DFT results

Nb3AsP2 (space group Fdd2) by PET-OMat-S (machine-learned potential) (remark: without LO-TO splitting) -> highest zone-center phonon frequency 377 cm⁻¹
Cd4TeS3 (space group P-43m), +1.6% uniaxial strain along [111] by LDA (remark: without LO-TO splitting) -> highest zone-center phonon frequency 272 cm⁻¹
B2 ZrPt by MACE-MPA-0 (machine-learned potential) (remark: without LO-TO splitting) -> highest zone-center phonon frequency 88 cm⁻¹
SiGe5P8 (space group Pm) by SevenNet-0 (machine-learned potential) (remark: without LO-TO splitting) -> highest zone-center phonon frequency 458 cm⁻¹